Calculations on a magnesium atom occupying an arsenic lattice site (Mg_As) in monoclinic diarsenic triselenide (4e site, 3 × Se at avg. 2.42 Å, all Δμ = 0 vs. the pure elements) with rev-vdW-DF2 with HSE06 band edges (remark: not checked against measurements) yield a defect formation energy at mid-gap of -1.29 eV and a defect charge state q (EF at midgap) of -1 e.

With r2SCAN with HSE06 band edges, we obtain for a chromium atom occupying a hafnium lattice site (Cr_Hf) in orthorhombic ordered Hf₀.₅Zr₀.₅O₂ (Cmmm) (at the chemical-potential limit giving the lowest formation energy, Δμ(Cr) = -4.49 eV, Δμ(Hf) = -9.21 eV (elemental references)) (remark: the host itself is unstable; the chemical potentials are unsure; not checked against measurements) a defect formation energy at mid-gap of 0.16 eV.